First-principles data

| compound | symmetry | case | theory | remark | result | experiment |
|---|---|---|---|---|---|---|
| FeAl2O4 | Fd-3m | - | PBEsol | doubtful | density of states within about 0.4 eV of the Fermi energy 0.401 states/eV per atom | - |
| tetragonal Mg3PdCo8 | No. 115 | - | revPBE | - | density of states within about 0.4 eV of the Fermi energy 1.113 states/eV per atom; near-EF spin polarization -63.30 %; largest local spin magnetic moment μ_spin 1.589 μB | - |
| monoclinic MoSeTe | No. 11 | -1.6% biaxial strain in the (001) plane | PBE+D3(BJ) | - | density of states within about 0.4 eV of the Fermi energy 0.320 states/eV per atom; strain energy 5.451 meV/atom; average in-plane stress (σxx + σyy)/2 (tensile > 0) -2.313 GPa | - |
| monoclinic NaVPO5 | No. 15 | no spin | LDA+U | - | density of states within about 0.4 eV of the Fermi energy 0.292 states/eV per atom | - |
| rhombohedral RuCo2Ni2Si10 | No. 166 | +1% biaxial strain in the (0001) plane | PBEsol | - | density of states within about 0.4 eV of the Fermi energy 0.276 states/eV per atom; strain energy 2.673 meV/atom; average in-plane stress (σxx + σyy)/2 (tensile > 0) 3.237 GPa | - |
| FeCo5Pt6 | Cmmm | +3% biaxial strain in the (001) plane | PBE | - | density of states within about 0.4 eV of the Fermi energy 1.148 states/eV per atom; near-EF spin polarization -61.72 %; largest local spin magnetic moment μ_spin 3.035 μB; average in-plane stress (σxx + σyy)/2 (tensile > 0) 11.56 GPa | - |
| ZrW3Si8 | Cm | - | r2SCAN | - | density of states within about 0.4 eV of the Fermi energy 0.373 states/eV per atom | - |
| rhombohedral Co2Ni3Si10 | No. 166 | - | PBE | - | density of states within about 0.4 eV of the Fermi energy 0.185 states/eV per atom | - |
| monoclinic ordered Si0.5Ge0.25Sn0.25 | No. 8 | - | LDA | - | density of states within about 0.4 eV of the Fermi energy 0.125 states/eV per atom | - |
| monoclinic Co3NiSi8 | No. 12 | - | PBE | - | density of states within about 0.4 eV of the Fermi energy 0.277 states/eV per atom | - |
| tetragonal Pt8In2Te | No. 123 | - | PBE | - | density of states within about 0.4 eV of the Fermi energy 0.378 states/eV per atom | - |
| monoclinic NiAuAg6In4 | No. 8 | +2% biaxial strain in the (010) plane | rev-vdW-DF2 | - | density of states within about 0.4 eV of the Fermi energy 0.364 states/eV per atom | - |
| NiFeCr4S8 | F-43m | - | PBE | not the ground state; doubtful | density of states within about 0.4 eV of the Fermi energy 0.550 states/eV per atom; near-EF spin polarization 11.23 %; largest local spin magnetic moment μ_spin 2.476 μB | - |
| trigonal ordered W0.5Mo0.5N | No. 156 | +0.75% biaxial strain in the (0001) plane | LDA | - | density of states within about 0.4 eV of the Fermi energy 0.378 states/eV per atom; average in-plane stress (σxx + σyy)/2 (tensile > 0) 4.927 GPa | - |
| HfTaC2 | P2/m | - | LDA | - | density of states within about 0.4 eV of the Fermi energy 0.249 states/eV per atom | - |
| tetragonal CoAgAl2 | No. 123 | spins alternating (110) planes | PBEsol | - | density of states within about 0.4 eV of the Fermi energy 0.481 states/eV per atom; largest local spin magnetic moment μ_spin 0.000 μB; E − E(FM start) 25.96 meV per Co atom | - |
| monoclinic NbW2MoSi8 | No. 10 | +1% biaxial strain in the (010) plane, other dimensions held | PBE | - | density of states within about 0.4 eV of the Fermi energy 0.213 states/eV per atom | - |
| cubic Ta2C | No. 227 | - | PBE | doubtful: the average over energy may be far from the value at the Fermi level itself, and can even change the other way | density of states within about 0.4 eV of the Fermi energy 0.672 states/eV per atom | - |
| MnTe | Cmcm | -2% uniaxial strain along [010] | PBEsol | - | density of states within about 0.4 eV of the Fermi energy 0.718 states/eV per atom; largest local spin magnetic moment μ_spin 3.431 μB; strain energy 1.971 meV/atom; tension-positive uniaxial stress -1.313 GPa | unstrained MnTe (NiAs type, P63/mmc): ordered moment 5 μB (for Mn) |
| trigonal ordered Hf0.25Zr0.25Ti0.5Se2 | No. 156 | -1% biaxial strain in the (0001) plane | rev-vdW-DF2 | - | density of states within about 0.4 eV of the Fermi energy 0.303 states/eV per atom; strain energy 1.969 meV/atom; average in-plane stress (σxx + σyy)/2 (tensile > 0) -1.289 GPa | - |
| trigonal InAl5N5P | No. 156 | - | PBEsol | - | density of states within about 0.4 eV of the Fermi energy 0.055 states/eV per atom | - |
| InB7N8 | P-6m2 | - | r²SCAN+SOC | doubtful | density of states within about 0.4 eV of the Fermi energy 0.058 states/eV per atom | - |
| hexagonal NbSeS | No. 187 | - | PBE+D3(BJ) | doubtful | density of states within about 0.4 eV of the Fermi energy 0.692 states/eV per atom | - |
| monoclinic ordered Ta0.25Nb0.75Se2 | No. 10 | - | PBE | - | density of states within about 0.4 eV of the Fermi energy 0.640 states/eV per atom | - |
| trigonal ordered Si1.5Ge0.5C | No. 156 | - | PBE | - | density of states within about 0.4 eV of the Fermi energy 0.150 states/eV per atom | - |
| orthorhombic Li3FeN2 | No. 72 | at 8 GPa | PBE | - | density of states within about 0.4 eV of the Fermi energy 0.345 states/eV per atom; near-EF spin polarization -35.21 %; largest local spin magnetic moment μ_spin 0.644 μB | - |
| cubic GeS2 | No. 205 | on the lattice of SnS2 | r2SCAN | - | density of states within about 0.4 eV of the Fermi energy 0.656 states/eV per atom | - |
| monoclinic Sn3Si4C5Ge2 | No. 8 | -2.4% biaxial strain in the (001) plane, other dimensions held | PBEsol | - | density of states within about 0.4 eV of the Fermi energy 0.155 states/eV per atom; strain energy 15.96 meV/atom; average in-plane stress (σxx + σyy)/2 (tensile > 0) -7.303 GPa | - |
| orthorhombic TaW2MoSe8 | No. 25 | +2% biaxial strain in the (010) plane | r²SCAN+rVV10 | doubtful | density of states within about 0.4 eV of the Fermi energy 0.234 states/eV per atom | - |
| orthorhombic AuBS2 | No. 26 | - | rSCAN | - | density of states within about 0.4 eV of the Fermi energy 0.152 states/eV per atom | - |
| trigonal PbSiGe2 | No. 156 | +1.6% biaxial strain in the (0001) plane | PBEsol | - | density of states within about 0.4 eV of the Fermi energy 0.167 states/eV per atom; strain energy 4.590 meV/atom; average in-plane stress (σxx + σyy)/2 (tensile > 0) 1.692 GPa | - |
| trigonal NbMoS4 | No. 164 | - | LDA | doubtful | density of states within about 0.4 eV of the Fermi energy 0.353 states/eV per atom | - |